PBEsol + non-self-consistent spin-orbit coupling on rescaled r2SCAN geometries gives a free-standing 0.84 nm thick (10-10) film of MoP (P-6m2) (6 atomic layers, unlike faces with the top one P-terminated, with 9.7 N atoms/nm² adsorbed in an ordered layer on the top face) a density of states at the Fermi energy per conductor atom of 0.384 states/(eV atom).

r2SCAN on PBEsol geometries gives disorder due to antisite defects in Al1 Pd1 (P2₁3) (S_LRO = 0.00, versus 1 for the ordered crystal and 0 for random site occupancy) (remark: the lattice partly rebuilt itself on relaxing; a cell changed shape, which a film might not allow) an electronic density of states at the Fermi energy, N(EF) of 0.28 states/(eV atom) and an energy per atom relative to the perfect crystal of 0.241 eV/atom.

r2SCAN on PBEsol geometries gives amorphous Rh80C20 (melt-quenched) (remark: some light atoms bonded to each other; not fully relaxed; a learned potential made the glass) a D(EF) of 1.2 states/(eV atom).

r2SCAN on PBEsol geometries gives non-crystalline Rh₆₅N₃₅ (melt-and-quench method) (remark: some light atoms bonded to each other; partly a metal with trapped N2 molecules; not fully relaxed; a learned potential made the glass) a D(EF) of 0.70 states/(eV atom).

DFT-PBEsol gives randomly distributed substitutional Si on Hf sites in HfSi (hafnium monosilicide) (Pnma) (12% of Hf sites, equivalent to 6.2 per 100 total lattice sites) (remark: many defects may have changed form on relaxing; not fully relaxed) an electronic density of states at the Fermi energy, N(EF) of 0.36 states/(eV atom).

PBEsol on rescaled r2SCAN geometries predicts that a freestanding 1.86-nm-thick (111)-oriented thin film of NiSi₂ (nickel disilicide) (Fm3̄m) (atomic layers: 18, termination: Si on Ni (both surfaces), as-cut outer layer spacing: 0.78 Å) has an electronic density of states at the Fermi energy, N(EF) of 0.336 states/(eV atom).

RPBE on rescaled r2SCAN geometries predicts that a free-standing 1.71 nm thick (100) film of PtAl (P213) (14 atomic layers, both faces Al/Pt-terminated and cut 0.92 Å above the next Al/Pt layer) has an electronic density of states at the Fermi energy, N(EF) of 0.176 states/(eV atom).

DFT-r2SCAN predicts that a freestanding 0.44-nm-thick (112̄0)-oriented thin film of TaN (tantalum nitride) (P6̄m2) (3 ML thick) (remark: magnetic here, unlike the bulk, perhaps spuriously) has an electronic density of states at the Fermi energy, N(EF) of 0.376 states/(eV atom).

RPBE on rescaled r2SCAN geometries gives a freestanding 1.14-nm-thick (100)-oriented thin film of Rh (rhodium) (Fm3̄m) (6 atomic layers thick, top surface covered by an ordered hydrogen overlayer at 6.9 atoms nm⁻²) a density of states at the Fermi energy per conductor atom of 1.43 states/(eV atom).

LDA on PBEsol geometries predicts that randomly distributed substitutional Al on Rh sites in RhAl (rhodium aluminide) (Pm3̄m) (24% of Rh sites, equivalent to 11.8 per 100 total lattice sites) (remark: a cell changed shape, which a film might not allow) has an electronic density of states at the Fermi energy, N(EF) of 0.37 states/(eV atom).

RPBE on rescaled r2SCAN geometries gives a free-standing 1.26 nm diameter [110] nanowire of MoSi2 (I4/mmm) (42 atoms per repeat, as Mo14Si28) (remark: functionals differ widely on its moments; its moments gain little, and may vanish with more k-points) an electronic density of states at the Fermi energy, N(EF) of 0.603 states/(eV atom).

LDA on PBEsol geometries gives randomly distributed substitutional Si on W sites in WC (tungsten carbide) (P6̄m2) (6% of W sites, equivalent to 2.9 per 100 total lattice sites) an electronic density of states at the Fermi energy, N(EF) of 0.24 states/(eV atom).

PBEsol + non-self-consistent spin-orbit coupling on rescaled r2SCAN geometries gives a suspended 1.06 nm diameter [100]-oriented nanowire of Nb (niobium) (Im3̄m) (periodic cell containing 16 atoms) (remark: run without spin, though it may be magnetic) an electronic density of states at the Fermi energy, N(EF) of 1.39 states/(eV atom).

PBEsol on rescaled r2SCAN geometries gives a freestanding 0.71-nm-thick (100)-oriented thin film of CoSi₂ (cobalt disilicide) (Fm3̄m) (5 atomic layers, symmetric Si termination) an electronic density of states at the Fermi energy, N(EF) of 0.462 states/(eV atom).

RPBE on rescaled r2SCAN geometries predicts that a free-standing 2.99 nm thick (0001) film of Ru (P63/mmc) (14 atomic layers, with 7.9 N atoms/nm² adsorbed in an ordered layer on the top face) has a density of states at the Fermi energy per conductor atom of 0.970 states/(eV atom).

RPBE on rescaled r2SCAN geometries gives a suspended 0.64 nm diameter [001]-oriented nanowire of Ni₂Si (dinickel silicide) (Pnma) (21 atoms per unit cell, composition Ni₁₄Si₇) an electronic density of states at the Fermi energy, N(EF) of 0.551 states/(eV atom).